Calculated properties

- La2Cu3Ga5 (#72): r²SCAN electron occupation of the 4s subshell per gallium atom 1.1, centre of gravity of the occupied Ga 4s states with respect to the Fermi energy -6.32 eV, electron occupation of the 4p subshell per gallium atom 2.3, centre of gravity of the occupied Ga 4p states with respect to the Fermi energy -2.77 eV
- Na4ZnP6O18·6H2O (P-1): r²SCAN electron occupation of the 3d subshell per zinc atom 10, mean energy of the filled zinc 3d states measured from the valence band edge -3.13 eV, electron occupation of the 1s subshell per hydrogen atom 0.4, mean energy of the filled hydrogen 1s states measured from the valence band edge -6.09 eV, electron occupation of the 3p subshell per phosphorus atom 1.1, mean energy of the filled phosphorus 3p states measured from the valence band edge -5.48 eV
- Rb2NpSi3O9 (#176): r²SCAN+U electron occupation of the 4p subshell per rubidium atom 6.0, mean energy of the filled rubidium 4p states measured from the valence band edge -10.06 eV, electron occupation of the 6d subshell per neptunium atom 1.4, mean energy of the filled neptunium 6d states measured from the valence band edge -4.09 eV, electron occupation of the 5f subshell per neptunium atom 3.7, mean energy of the filled neptunium 5f states measured from the valence band edge -0.67 eV
- Rb3ReO5 (#152): r²SCAN electron occupation of the 4p subshell per rubidium atom 6.0, mean energy of the filled rubidium 4p states measured from the valence band edge -9.25 eV, electron occupation of the 5d subshell per rhenium atom 3.9, mean energy of the filled rhenium 5d states measured from the valence band edge -4.47 eV, electron occupation of the 2p subshell per oxygen atom 4.9, mean energy of the filled oxygen 2p states measured from the valence band edge -1.92 eV
- Zr3Cu2Au (#99): r²SCAN electron occupation of the 4d subshell per zirconium atom 3.2, centre of gravity of the occupied Zr 4d states with respect to the Fermi energy -1.82 eV, electron occupation of the 3d subshell per copper atom 9.7, centre of gravity of the occupied Cu 3d states with respect to the Fermi energy -3.25 eV, electron occupation of the 5d subshell per gold atom 9.5, centre of gravity of the occupied Au 5d states with respect to the Fermi energy -5.51 eV
- Y3Ru8B6 (#69): r²SCAN electron occupation of the 4d subshell per yttrium atom 1.9, centre of gravity of the occupied Y 4d states with respect to the Fermi energy -2.46 eV, electron occupation of the 4d subshell per ruthenium atom 7.2, centre of gravity of the occupied Ru 4d states with respect to the Fermi energy -2.63 eV, electron occupation of the 2p subshell per boron atom 2.3, centre of gravity of the occupied B 2p states with respect to the Fermi energy -3.67 eV
- KPbPu2Cl8 (#10): r²SCAN+U electron occupation of the 3p subshell per potassium atom 5.9, centre of gravity of the occupied K 3p states with respect to the Fermi energy -14.82 eV, electron occupation of the 6s subshell per lead atom 1.9, centre of gravity of the occupied Pb 6s states with respect to the Fermi energy -9.20 eV, electron occupation of the 6p subshell per lead atom 1.0, electron occupation of the 6d subshell per plutonium atom 1.1
- Nb2VW8 (#12): r²SCAN electron occupation of the 4d subshell per niobium atom 4.3, centre of gravity of the occupied Nb 4d states with respect to the Fermi energy -2.35 eV, electron occupation of the 3d subshell per vanadium atom 3.9, centre of gravity of the occupied V 3d states with respect to the Fermi energy -1.78 eV, electron occupation of the 5d subshell per tungsten atom 4.9, centre of gravity of the occupied W 5d states with respect to the Fermi energy -2.68 eV
- C2H8CdN4O8Re2S2 (#14): r²SCAN+rVV10 electron occupation of the 3p subshell per sulfur atom 4.5, mean energy of the filled sulfur 3p states measured from the valence band edge -1.34 eV
- C15H17F2NO (P-1): r²SCAN+rVV10 electron occupation of the 2p subshell per nitrogen atom 3.4, mean energy of the filled nitrogen 2p states measured from the valence band edge -3.88 eV, electron occupation of the 2p subshell per fluorine atom 5.3, mean energy of the filled fluorine 2p states measured from the valence band edge -6.58 eV
- Pt9ZnGa2 (#123): r²SCAN electron occupation of the 5d subshell per platinum atom 9.0, centre of gravity of the occupied Pt 5d states with respect to the Fermi energy -3.40 eV, electron occupation of the 3d subshell per zinc atom 10, centre of gravity of the occupied Zn 3d states with respect to the Fermi energy -7.02 eV, electron occupation of the 4s subshell per gallium atom 1.3, centre of gravity of the occupied Ga 4s states with respect to the Fermi energy -6.76 eV
- YNiHf2N4 (#63): r²SCAN electron occupation of the 2p subshell per nitrogen atom 4.2, centre of gravity of the occupied N 2p states with respect to the Fermi energy -3.98 eV